Simulation summary

Formula & Functional & Remark & Result \\
\hline
a-HfO$_2$–crystalline PdTc interface, with 4.5 O/nm² at the interface & r²SCAN with HSE06 band edges & a learned potential made the glass; doubtful & hole barrier 2.698 eV \\
C49-TiSi2 on GaN(10-10) & r²SCAN with HSE06 band edges & this method failed its lab check & electron barrier 0.57 eV; hole barrier 2.58 eV \\
InP0.4375Sb0.5625/GaSb on GaSb(001) & HSE06+SOC & - & electron barrier from the first layer into the second 0.405 eV; hole barrier from the first layer into the second -0.192 eV; computed first layer's gap 0.376 eV; computed second layer's gap 0.589 eV \\
AgGaS$_2$ (103) on an AgAlSe$_2$ (103) substrate & r²SCAN+rVV10 with dielectric-dependent hybrid r²SCAN band edges & not checked against measurements & valence offset (film less substrate) -0.09 eV; conduction offset (film less substrate) -0.22 eV \\